Crystal & Symmetry & Method & DOS at the Fermi level [per eV per atom] \\
\hline
Ba4RhIn & C2/c & DFT-r2SCAN & 0.50 \\